| crystal | space group | system | method | result |
|---|---|---|---|---|
| strontium palladium bismuth antimonide (Sr4Pd8Bi3Sb) | Fmm2 | ε_biax = -1.5% in the (010) plane | r2SCAN | volume per atom 24.0 Å^3/atom |
| rubidium vanadium nitride (RbVN2) | Fd-3m | - | SG4 | bulk elastic modulus 109 GPa |
| Cd4MnS4Se | I-4 | spins ferromagnetic | PBEsol | bulk elastic modulus 61 GPa |
| Ca8Te3SeF8 | C2/m | - | PBEsol | calculated smallest direct gap 1.758 eV |